- KSnAs, thin (10-10)-oriented layer, ≈7 Å thick, As → Bi substitution at the outermost As sites: r2SCAN (remark: doubtful) electronic DOS in a window of about ±0.2 eV centered on the Fermi energy 0.500 states/eV per atom
- FeCo2, thin (0001)-oriented layer, approximately 12 Å thick, {111} in cubic notation, with platinum replacing the outermost cobalt: PBE electronic DOS in a window of about ±0.2 eV centered on the Fermi energy 0.762 states/eV per atom, spin polarisation in the vicinity of the Fermi level -46.28 %, maximum site-projected spin moment 2.659 μB
- LaCu2(11-20) surface (space group P6/mmm), thickness t = 6.4 Å: PBE+D4 electronic DOS in a window of about ±0.2 eV centered on the Fermi energy 0.890 states/eV per atom
- ordered NiGe0.5Si0.5(001) surface (space group P21/m), thickness t = 5.8 Å: PBE (remark: doubtful) electronic DOS in a window of about ±0.2 eV centered on the Fermi energy 0.554 states/eV per atom
- FeSi-type CrSi: LDA electronic DOS in a window of about ±0.2 eV centered on the Fermi energy 1.059 states/eV per atom
- CoSi2, thin (111)-oriented layer, ≈12 Å thick, Si → Cu substitution at the outermost Si sites: PBE electronic DOS in a window of about ±0.2 eV centered on the Fermi energy 0.464 states/eV per atom
- fcc Cu(111) surface, thickness t = 6.3 Å: LDA (remark: doubtful) electronic DOS in a window of about ±0.2 eV centered on the Fermi energy 0.341 states/eV per atom
- NiIn2(101) surface (space group I4/mcm), thickness t = 4.2 Å: PBE (remark: doubtful) electronic DOS in a window of about ±0.2 eV centered on the Fermi energy 0.833 states/eV per atom
- Pd2AuSn2(11-20) surface (space group P3m1), thickness t = 6.7 Å: WC (remark: doubtful) electronic DOS in a window of about ±0.2 eV centered on the Fermi energy 0.402 states/eV per atom
- RuWO5(010) surface (space group Amm2), thickness t = 7.8 Å: PBEsol electronic DOS in a window of about ±0.2 eV centered on the Fermi energy 0.209 states/eV per atom
- SrAu2As2 (space group P4/nmm), (100) surface, 9.0 Å film: revPBE+D3(BJ) electronic DOS in a window of about ±0.2 eV centered on the Fermi energy 0.412 states/eV per atom
- TaN(10-10) surface (space group P63/mmc), thickness t = 10.0 Å: PBEsol electronic DOS in a window of about ±0.2 eV centered on the Fermi energy 0.361 states/eV per atom
- TiNbAlC(10-10) surface (space group P-3m1), thickness t = 5.3 Å: PBEsol electronic DOS in a window of about ±0.2 eV centered on the Fermi energy 0.759 states/eV per atom
- rhombohedral Bi (space group R-3m): PBEsol (remark: doubtful) electronic DOS in a window of about ±0.2 eV centered on the Fermi energy 0.074 states/eV per atom
- NiSi2, thin (111)-oriented layer, ≈9 Å thick, Si → Cu substitution at the outermost Si sites: PBEsol electronic DOS in a window of about ±0.2 eV centered on the Fermi energy 0.413 states/eV per atom
- ScAuGe (space group P63mc), (11-20) surface, 4.3 Å film: r²SCAN+SOC electronic DOS in a window of about ±0.2 eV centered on the Fermi energy 0.412 states/eV per atom
- IrO2, (100) film, about 11 Å thick, with S for the outermost O: PBEsol electronic DOS in a window of about ±0.2 eV centered on the Fermi energy 0.611 states/eV per atom
- rhombohedral Sb(0001) surface (space group R-3m), thickness t = 14.7 Å: LDA (VWN) electronic DOS in a window of about ±0.2 eV centered on the Fermi energy 0.118 states/eV per atom
- rutile-type PdF2 (space group P42/mnm): PBEsol electronic DOS in a window of about ±0.2 eV centered on the Fermi energy 0.761 states/eV per atom
- CuSnO2 (space group P4mm), 2D slab, 3 layers thick: LDA+U (remark: doubtful) electronic DOS in a window of about ±0.2 eV centered on the Fermi energy 0.425 states/eV per atom
- ordered RuGe0.5Si0.5 (space group P4/mmm): WC electronic DOS in a window of about ±0.2 eV centered on the Fermi energy 0.169 states/eV per atom
- ordered Ti0.5Zr0.5, thin (100)-oriented layer, t_film ≈ 8 Å, surface ∥ parent {11-20}_hex, Ga replacing the outermost Ti: RPBE electronic DOS in a window of about ±0.2 eV centered on the Fermi energy 1.350 states/eV per atom, spin polarisation in the vicinity of the Fermi level -0.40 %, maximum site-projected spin moment 0.338 μB
- MnO, thin (110)-oriented layer, ≈9 Å thick, Mn → Fe substitution at the outermost Mn sites: PBEsol electronic DOS in a window of about ±0.2 eV centered on the Fermi energy 0.731 states/eV per atom, spin polarisation in the vicinity of the Fermi level 1.75 %, maximum site-projected spin moment 4.189 μB
- RhSn(001) surface (space group P213), thickness t = 5.1 Å: r2SCAN electronic DOS in a window of about ±0.2 eV centered on the Fermi energy 0.493 states/eV per atom
- MoAs2(100) surface (space group C2/m), thickness t = 7.9 Å: PBEsol electronic DOS in a window of about ±0.2 eV centered on the Fermi energy 0.651 states/eV per atom
- C49 HfSi2 (space group Cmcm), (001) surface, 7.3 Å film: PBE electronic DOS in a window of about ±0.2 eV centered on the Fermi energy 0.368 states/eV per atom
- AgCu, (001) film, about 9 Å thick, with In for the outermost Ag: LDA electronic DOS in a window of about ±0.2 eV centered on the Fermi energy 0.341 states/eV per atom
- LaAu3(0001) surface (space group P63/mmc), thickness t = 7.1 Å: PBEsol (remark: doubtful) electronic DOS in a window of about ±0.2 eV centered on the Fermi energy 0.333 states/eV per atom
- FeMoSi2(100) surface (space group P21), thickness t = 14.0 Å: PBEsol electronic DOS in a window of about ±0.2 eV centered on the Fermi energy 0.826 states/eV per atom, spin polarisation in the vicinity of the Fermi level -1.52 %, maximum site-projected spin moment 1.488 μB
- TiTaAl4 (space group Amm2): r2SCAN electronic DOS in a window of about ±0.2 eV centered on the Fermi energy 0.368 states/eV per atom
- RhAsI (space group P3m1), 2D slab, 3 layers thick: PBEsol electronic DOS in a window of about ±0.2 eV centered on the Fermi energy 0.568 states/eV per atom
- orthorhombic Cu2GeSe3(100) surface, thickness t = 6.1 Å: PBE electronic DOS in a window of about ±0.2 eV centered on the Fermi energy 0.408 states/eV per atom